Task: estimate the HSE06@PBE result for Zn<sub>2</sub>SSe in P3m1, trigonal ((0001) biaxial strain, ε = +3%).
Answer: calculated direct band gap 2.484 eV

Q: What does r²SCAN give for Hf4W2SiGeO16 in P-4m2 (remark: doubtful: it includes the strain energy of another functional's geometry)?
A: The heat of formation is -2.75 eV/atom.